{"compound": "orthorhombic Cu2GeSe3", "space_group": "Imm2", "system": "+1% biaxial strain in the (001) plane", "method": "AM05", "electronic density of states near the Fermi level (within about 0.2 eV) [states/eV per atom]": 0.157}
{"compound": "SnScMg2", "space_group": "#123", "system": "under biaxial strain of -1.2% in the (001) plane", "method": "HSE06 hybrid DFT", "electronic density of states near the Fermi level (within about 0.2 eV) [states/eV per atom]": 0.285, "mean magnitude of the group velocity on the Fermi surface [10⁵ m/s]": 8.235, "elastic strain energy [meV atom⁻¹]": 2.914, "mean biaxial stress (tension positive) [GPa]": -1.925}
{"compound": "PdGe", "space_group": "#129", "method": "optB88-vdW", "electronic density of states near the Fermi level (within about 0.2 eV) [states/eV per atom]": 0.231, "mean magnitude of the group velocity on the Fermi surface [10⁵ m/s]": 7.561}
{"compound": "W3VCN", "space_group": "Imm2", "system": "+1.5% biaxial strain in the (010) plane", "method": "HSE06 hybrid DFT", "electronic density of states near the Fermi level (within about 0.2 eV) [states/eV per atom]": 0.256, "elastic strain energy [meV atom⁻¹]": 12.56, "mean biaxial stress (tension positive) [GPa]": 11.23}
{"compound": "laitakarite (Bi4Se2S)", "system": "at 4.5 GPa", "method": "HISS", "electronic density of states near the Fermi level (within about 0.2 eV) [states/eV per atom]": 0.054}
{"compound": "NiLaSr2", "space_group": "#99", "method": "HSE06 hybrid DFT", "electronic density of states near the Fermi level (within about 0.2 eV) [states/eV per atom]": 0.839, "mean magnitude of the group velocity on the Fermi surface [10⁵ m/s]": 3.016}
{"compound": "RhTa", "space_group": "#11", "method": "M06-SX", "electronic density of states near the Fermi level (within about 0.2 eV) [states/eV per atom]": 0.402, "mean magnitude of the group velocity on the Fermi surface [10⁵ m/s]": 7.507}
{"compound": "Mg2Cu3Ge", "space_group": "R-3m", "method": "r2SCAN meta-GGA", "electronic density of states near the Fermi level (within about 0.2 eV) [states/eV per atom]": 0.250, "isotropically averaged Drude plasma energy [eV]": 6.063, "ħω_p,ab [eV]": 5.949, "Drude ħω_p (c-axis component) [eV]": 6.283, "direction-averaged resistivity scaling figure of merit (ρ0λ) [10⁻¹⁶ Ω m²]": 12.91, "product of resistivity and electron mean free path in the ab plane [10⁻¹⁶ Ω m²]": 13.20}
{"compound": "Zn2CdMg", "space_group": "#139", "method": "r2SCAN meta-GGA", "electronic density of states near the Fermi level (within about 0.2 eV) [states/eV per atom]": 0.299, "isotropically averaged Drude plasma energy [eV]": 9.311, "ħω_p,ab [eV]": 9.163, "Drude ħω_p (c-axis component) [eV]": 9.600, "direction-averaged resistivity scaling figure of merit (ρ0λ) [10⁻¹⁶ Ω m²]": 8.097, "product of resistivity and electron mean free path in the ab plane [10⁻¹⁶ Ω m²]": 8.460}
{"compound": "InZnAu4Ba", "space_group": "#119", "method": "HSE06 hybrid DFT", "electronic density of states near the Fermi level (within about 0.2 eV) [states/eV per atom]": 0.324, "G_Hill [GPa]": 21.14, "VRH Young's modulus [GPa]": 57.95, "single-crystal elastic constant C11 [GPa]": 116.0, "single-crystal elastic constant C12 [GPa]": 69.03, "single-crystal elastic constant C13 [GPa]": 43.39}
{"compound": "ZnInMg2Sr", "space_group": "#107", "system": "cell parameters taken from SrMg2InSn", "method": "r2SCAN meta-GGA", "electronic density of states near the Fermi level (within about 0.2 eV) [states/eV per atom]": 0.608, "isotropically averaged Drude plasma energy [eV]": 5.710, "ħω_p,ab [eV]": 5.508, "Drude ħω_p (c-axis component) [eV]": 6.092, "direction-averaged resistivity scaling figure of merit (ρ0λ) [10⁻¹⁶ Ω m²]": 11.59, "product of resistivity and electron mean free path in the ab plane [10⁻¹⁶ Ω m²]": 11.54}
{"compound": "AuLaSi", "space_group": "#186", "method": "AM05", "electronic density of states near the Fermi level (within about 0.2 eV) [states/eV per atom]": 0.527}
{"compound": "LaBa3", "space_group": "#25", "system": "cell parameters taken from Ba3Sr", "method": "HSE06 hybrid DFT", "electronic density of states near the Fermi level (within about 0.2 eV) [states/eV per atom]": 1.691}
{"compound": "Ni2Pt2Al", "space_group": "C2/m", "method": "HSE06 hybrid DFT", "electronic density of states near the Fermi level (within about 0.2 eV) [states/eV per atom]": 0.618, "G_Hill [GPa]": 58.47, "VRH Young's modulus [GPa]": 159.8, "ν (Hill average)": 0.366, "longitudinal wave speed cL in a polycrystal [km s⁻¹]": 4.501, "transverse elastic wave velocity in the polycrystal [km s⁻¹]": 2.068}
{"compound": "CuNiAgHf", "space_group": "#47", "method": "MS-PBEl", "electronic density of states near the Fermi level (within about 0.2 eV) [states/eV per atom]": 0.583, "mean magnitude of the group velocity on the Fermi surface [10⁵ m/s]": 4.653}
{"compound": "WTa2Ti", "space_group": "#123", "method": "MS1", "electronic density of states near the Fermi level (within about 0.2 eV) [states/eV per atom]": 1.346, "mean magnitude of the group velocity on the Fermi surface [10⁵ m/s]": 4.154}
{"compound": "Ga2Ag3Ca", "space_group": "#65", "system": "under biaxial strain of -1% in the (001) plane", "method": "HSE06 hybrid DFT", "electronic density of states near the Fermi level (within about 0.2 eV) [states/eV per atom]": 0.262, "elastic strain energy [meV atom⁻¹]": 1.700, "mean biaxial stress (tension positive) [GPa]": -1.421}
{"compound": "Sn2InPtBa", "space_group": "#44", "system": "under biaxial strain of +0.8% in the (001) plane", "method": "rev-vdW-DF2", "electronic density of states near the Fermi level (within about 0.2 eV) [states/eV per atom]": 0.434, "elastic strain energy [meV atom⁻¹]": 0.905, "mean biaxial stress (tension positive) [GPa]": 0.594}
{"compound": "LaZrPd2Sb2", "space_group": "P-3m1", "method": "PBEsol+SOC", "electronic density of states near the Fermi level (within about 0.2 eV) [states/eV per atom]": 0.540}
{"compound": "PbGaZn2Li", "space_group": "#119", "system": "cell parameters taken from LiZn2GaAl", "method": "HSE06 hybrid DFT", "electronic density of states near the Fermi level (within about 0.2 eV) [states/eV per atom]": 0.160}
{"compound": "KF2", "space_group": "#139", "method": "MS1", "electronic density of states near the Fermi level (within about 0.2 eV) [states/eV per atom]": 1.597, "mean magnitude of the group velocity on the Fermi surface [10⁵ m/s]": 0.652}
{"compound": "Ga3Mg", "space_group": "#123", "method": "rSCAN", "electronic density of states near the Fermi level (within about 0.2 eV) [states/eV per atom]": 0.326, "mean magnitude of the group velocity on the Fermi surface [10⁵ m/s]": 13.27}
{"compound": "Co4FeGe3", "space_group": "#123", "method": "GGA-PBEsol", "electronic density of states near the Fermi level (within about 0.2 eV) [states/eV per atom]": 0.858, "spin polarization P close to the Fermi level [%]": -47.22, "largest on-site spin moment [Bohr magnetons]": 2.824}
{"compound": "IrAgSn4", "space_group": "P4/mmm", "method": "SCAN", "electronic density of states near the Fermi level (within about 0.2 eV) [states/eV per atom]": 0.355}